Simulation summary

## polar orthorhombic (Pca21) Hf0.5Zr0.5O2 with Al on 6.25% of the cation sites and compensating vacancies on 1.56% of the O sites, clamped to the polar phase's (001) plane at +3% biaxial strain, in its own lowest orientation, one quasi-random Hf15Zr15Al2O63 cell
DFT-PBEsol results
remark: not checked against measurements
shortest pseudocubic lattice parameter: 4.927 Å
pseudocubic lattice parameter bpc, with apc ≤ bpc ≤ cpc: 5.165 Å
max(apc, bpc, cpc): 5.387 Å

## non-polar orthorhombic (Pbcn) Hf0.5Zr0.5O2, clamped to the polar phase's (111) plane at +3% biaxial strain, in its own lowest orientation, one quasi-random Hf16Zr16O64 cell
DFT-PBEsol results
remark: not checked against measurements
shortest pseudocubic lattice parameter: 5.034 Å
pseudocubic lattice parameter bpc, with apc ≤ bpc ≤ cpc: 5.203 Å
max(apc, bpc, cpc): 5.572 Å

## m-phase ZrO2 (P21/c), Si dopant at 3.12% of cation sites, non-charge-compensated O vacancies at 3.12% of O sites, stress-free, one quasi-random Zr31SiO62 cell
DFT (LDA) results
remark: not checked against measurements
shortest pseudocubic lattice parameter: 5.081 Å
pseudocubic lattice parameter bpc, with apc ≤ bpc ≤ cpc: 5.166 Å
max(apc, bpc, cpc): 5.235 Å

## Mg-doped polar orthorhombic HfO2 (Pca2₁) with Mg on 3.12% of cation sites and charge-compensating vacancies on 1.56% of O sites, clamped to the polar phase's (111) plane at -2% biaxial strain, in its own lowest orientation, one quasi-random Hf31MgO63 cell
DFT-PBEsol results
remark: not checked against measurements
shortest pseudocubic lattice parameter: 4.988 Å
pseudocubic lattice parameter bpc, with apc ≤ bpc ≤ cpc: 5.021 Å
max(apc, bpc, cpc): 5.177 Å

## dual cation-doped m-ZrO2 (P21/c) with Y on 3.12% and Sc on 3.12% of cation sites and charge-compensating vacancies on 1.56% of O sites, stress-free, one quasi-random Zr30YScO63 cell
DFT-PBEsol results
remark: not checked against measurements
shortest pseudocubic lattice parameter: 5.143 Å
pseudocubic lattice parameter bpc, with apc ≤ bpc ≤ cpc: 5.214 Å
max(apc, bpc, cpc): 5.297 Å

## P21/c ZrO2 with 3.12% of the cations replaced by Sr and 3.12% by W, stress-free, one quasi-random Zr30SrWO64 cell
DFT-PBEsol results
remark: not checked against measurements
shortest pseudocubic lattice parameter: 5.139 Å
pseudocubic lattice parameter bpc, with apc ≤ bpc ≤ cpc: 5.223 Å
max(apc, bpc, cpc): 5.292 Å

## dual cation-doped m-ZrO2 (P21/c) with La on 6.25% and Ge on 3.12% of cation sites and charge-compensating vacancies on 1.56% of O sites, stress-free, one quasi-random Zr29La2GeO63 cell
r2SCAN+rVV10 results
remark: not checked against measurements
shortest pseudocubic lattice parameter: 5.181 Å
pseudocubic lattice parameter bpc, with apc ≤ bpc ≤ cpc: 5.251 Å
max(apc, bpc, cpc): 5.320 Å

## Al-doped m-ZrO2 (P21/c), 18.8 cat% Al, with 4.69% compensating O vacancies, stress-free, one quasi-random Zr26Al6O61 cell
DFT (LDA) results
remark: not checked against measurements
shortest pseudocubic lattice parameter: 5.017 Å
pseudocubic lattice parameter bpc, with apc ≤ bpc ≤ cpc: 5.088 Å
max(apc, bpc, cpc): 5.187 Å

## tetragonal (P42/nmc) ZrO2, clamped to the polar phase's (101) plane at +3% biaxial strain, in its own lowest orientation
DFT-PBEsol results
remark: not checked against measurements; the tetragonal cell is distorted, and is tetragonal only on average
shortest pseudocubic lattice parameter: 5.066 Å
pseudocubic lattice parameter bpc, with apc ≤ bpc ≤ cpc: 5.202 Å
max(apc, bpc, cpc): 5.204 Å

## Te-doped t-HfO2 (P42/nmc, 12.5% Te on cation sites), stress-free, one quasi-random Hf28Te4O64 cell
DFT (LDA) results
remark: not checked against measurements; the tetragonal cell is distorted, and is tetragonal only on average
shortest pseudocubic lattice parameter: 5.056 Å
pseudocubic lattice parameter bpc, with apc ≤ bpc ≤ cpc: 5.083 Å
max(apc, bpc, cpc): 5.183 Å

## Gd-doped m-Hf0.5Zr0.5O2 (P21/c), 6.25 cat% Gd, with 1.56% compensating O vacancies, clamped to the polar phase's (001) plane at -3% biaxial strain, in its own lowest orientation, one quasi-random Hf15Zr15Gd2O63 cell
DFT (LDA) results
remark: not checked against measurements
shortest pseudocubic lattice parameter: 4.865 Å
pseudocubic lattice parameter bpc, with apc ≤ bpc ≤ cpc: 5.056 Å
max(apc, bpc, cpc): 5.391 Å

## tetragonal (P42/nmc) Hf0.5Zr0.5O2 with La on 6.25% of the cation sites and compensating vacancies on 1.56% of the O sites, clamped to the polar phase's (001) plane at -1% biaxial strain, in its own lowest orientation, one quasi-random Hf15Zr15La2O63 cell
DFT (LDA) results
remark: not checked against measurements
shortest pseudocubic lattice parameter: 4.972 Å
pseudocubic lattice parameter bpc, with apc ≤ bpc ≤ cpc: 5.076 Å
max(apc, bpc, cpc): 5.173 Å

## t-Hf0.5Zr0.5O2:Mg (P42/nmc) with 3.12% Mg on the cation sublattice and 1.56% charge-compensating V_O on the O sublattice, clamped to the polar phase's (111) plane at +2% biaxial strain, in its own lowest orientation, one quasi-random Zr16Hf15MgO63 cell
r2SCAN+rVV10 results
remark: not checked against measurements; the tetragonal cell is distorted, and is tetragonal only on average
shortest pseudocubic lattice parameter: 5.078 Å
pseudocubic lattice parameter bpc, with apc ≤ bpc ≤ cpc: 5.112 Å
max(apc, bpc, cpc): 5.210 Å

## Sn:Hf0.5Zr0.5O2 in the antipolar Pbca phase, 12.5 cation% Sn, stress-free, one quasi-random Hf14Zr14Sn4O64 cell
DFT (r2SCAN) results
remark: not checked against measurements
shortest pseudocubic lattice parameter: 5.024 Å
pseudocubic lattice parameter bpc, with apc ≤ bpc ≤ cpc: 5.078 Å
max(apc, bpc, cpc): 5.242 Å

## monoclinic (P21/c) HfO2, clamped to the polar phase's (001) plane at -2% biaxial strain, in its own lowest orientation
DFT (r2SCAN) results
remark: not checked against measurements
shortest pseudocubic lattice parameter: 4.929 Å
pseudocubic lattice parameter bpc, with apc ≤ bpc ≤ cpc: 5.142 Å
max(apc, bpc, cpc): 5.362 Å

## dual cation-doped m-Hf0.5Zr0.5O2 (P21/c) with La on 6.25% and Y on 6.25% of cation sites and charge-compensating vacancies on 3.12% of O sites, stress-free, one quasi-random Hf14Zr14La2Y2O62 cell
DFT (LDA) results
remark: not checked against measurements
shortest pseudocubic lattice parameter: 5.109 Å
pseudocubic lattice parameter bpc, with apc ≤ bpc ≤ cpc: 5.196 Å
max(apc, bpc, cpc): 5.252 Å